Computed values

crystal, space group, system, theory, result
C12H8N2Te4, P-1, at 2 GPa, HSE06+D3(BJ), computed band gap 0.00 eV
orthorhombic Sr2ZnPAs, Cmc21, -, GGA-PBEsol, lattice constant a 4.221 Å; lattice constant b 16.00 Å; lattice constant c 7.542 Å; density 4.520 g/cm³; mean distance to the nearest neighbour 2.703 Å